Calculated properties

When the reaction SiClF3* → SiF3* + Cl* on Si-terminated NiSi2(111) is calculated with harmonic transition-state theory on RPBE//rev-vdW-DF2 (remark: the reactant is unbound in this method, so this means little), the log₁₀ of the forward rate constant kf (s⁻¹) at 200 °C is 1.6, the log₁₀ of the forward rate constant kf (s⁻¹) at 300 °C is 3.4 and the log₁₀ of the forward rate constant kf (s⁻¹) at 400 °C is 4.7.
When an isolated pair of neutral Sn and Os atoms (lowest electronic state found, classical scattering by the repulsive part of the potential, by centre-of-mass energy) is calculated with scalar-relativistic CCSD(T) (remark: not checked against measurements), the momentum-transport cross section for collisions at 100 eV is 5.61 Å².